{"compound": "O₁₄SnTi₃Y₄", "space_group": "R3̄m", "method": "DFT-PBE", "enthalpy of formation [eV per atom]": -3.19}
{"compound": "C₂N₃Zr₅", "space_group": "R3̄m", "method": "DFT-r2SCAN", "enthalpy of formation [eV per atom]": -1.65}
{"compound": "Ge₃Pd₂Pt₄", "space_group": "Amm2", "method": "PET-OMat-S (machine-learned potential)", "enthalpy of formation [eV per atom]": -0.45}
{"compound": "HfSSe", "space_group": "Cm", "system": "nanosheet, 1 monolayer", "method": "DFT-r2SCAN", "remark": "doubtful: it includes the strain energy of another functional's geometry", "enthalpy of formation [eV per atom]": -1.68}
{"compound": "CGeSi₄", "space_group": "Cm", "method": "DFT (LDA)", "remark": "doubtful: it includes the strain energy of another functional's geometry", "enthalpy of formation [eV per atom]": 0.20}
{"compound": "HfSO5", "space_group": "Pnma", "method": "RPBE", "remark": "doubtful: it includes the strain energy of another functional's geometry", "enthalpy of formation [eV per atom]": -2.11}
{"compound": "Ti2TaNbCo12", "space_group": "I4/mmm", "method": "DFT-r2SCAN", "remark": "doubtful: it includes the strain energy of another functional's geometry", "enthalpy of formation [eV per atom]": -0.07}
{"compound": "Al₄As₂PSb", "space_group": "Pm", "method": "DFT-PBE", "enthalpy of formation [eV per atom]": -0.40}
{"compound": "InP", "space_group": "P4/nmm", "system": "nanosheet, 1 monolayer", "method": "PBE+D3(BJ)", "enthalpy of formation [eV per atom]": 0.36}
{"compound": "rutile-type O₂Zr", "experiment": "O2Zr (phase not stated): formation enthalpy = -1090 kJ/mol (298 K)", "method": "DFT-PBEsol", "remark": "doubtful: it includes the strain energy of another functional's geometry", "enthalpy of formation [eV per atom]": -3.47}
{"compound": "SnGe3S4Se4", "system": "sheet", "method": "PET-MAD-S 1.6 (machine-learned potential)", "enthalpy of formation [eV per atom]": -0.23}
{"compound": "WSSe", "space_group": "R3m", "system": "sheet, 1 layer", "method": "MACE-MPA-0+D3(BJ) (machine-learned potential)", "enthalpy of formation [eV per atom]": -0.66}